r²SCAN+rVV10 gives Mg₂TcB₆F₂₄ (#2) a theoretical E_gap of 2.97 eV.

r²SCAN+rVV10 predicts that a (100) slab of Te₇O₆F₃₀ (#2) has an ionization potential (IP) of 10.06 eV.

r2SCAN gives a neutral Ni vacancy in TiNiPd2 (P63/mmc) a total magnetic moment difference (cell with one vacancy minus perfect cell) of 0.00 μ_B.

r²SCAN+rVV10, against HSE06's band edges predicts that interstitial H in rhombohedral Sb2Te3 (R-3m) has a deepest defect level measured from the nearest band edge of 0.11 eV, a donor level below the CBM of 0.11 eV, an energy of the defect's acceptor level (E_VBM = 0) of 0.32 eV and a ΔE_form(H_i, q = +1) at the VBM of 1.52 eV.

r²SCAN+rVV10 gives In3Ga3As2Se6 (Pm) a formation energy per atom of -0.59 eV per atom.

r2SCAN gives Zr₄HgN₃ (#160) a total magnetic moment per atom of 0.00 Bohr magnetons per atom.

r2SCAN predicts that Mg12Hf11CrB47C (Cm) has a total magnetic moment per atom of 0.00 Bohr magnetons per atom.

r2SCAN gives GaAuHf (#187) a crystallographic density Dx of 13.60 g/cm3, an E_hull (compound itself excluded from the hull) of 12 meV per atom, an E_coh per atom of 4.78 eV per atom and a total density of states (TDOS) at EF of 0.29 per eV per atom.

r2SCAN predicts that the (111) surface of MgTaOsIr (F-43m) (remark: may be polar) has an E_surf of 3.16 J m-2.

r²SCAN, against HSE06's band edges gives arsenic on the selenium site in Al₂ZnCuLiSe₂S₃ (#20) a donor level below the CBM of 2.72 eV, an energy of the defect's acceptor level (E_VBM = 0) of 1.12 eV, a deepest defect level measured from the nearest band edge of 1.12 eV, an E_peak of the acceptor emission of 1.65 eV and a classical carrier capture barrier ΔEb of 1.58 eV.

r²SCAN+rVV10 predicts that RuNaRb₂Br₆ (#87) has a formation energy per atom of -1.31 eV per atom.

r2SCAN predicts that a (10-11) slab of AlBe₂Ir₃ (#164) has an E_surf of 2.73 J m-2.

r²SCAN+rVV10 gives the (10-10) surface of ScGaS3 (P31c) an ionization potential (IP) of 5.95 eV.

r²SCANh predicts that Ga₁₅ZnCu₁₆Se₁₆S₁₅I (#1) (nonmagnetic calculation) has a theoretical E_gap of 1.61 eV.

r2SCAN predicts that AlN (P6cc) has a crystallographic density Dx of 2.65 g/cm3 and an E_coh per atom of 5.60 eV per atom. When AlN (P63mc) is measured, the cohesive energy is 5.76 eV per atom (heats of formation). When AlN (wurtzite, P63mc) is measured, the density is 3230 kg/m³ (300 K).

r²SCAN+rVV10 gives Ra₅N₃ (#166) a volume per atom of 34.0 A^3/atom.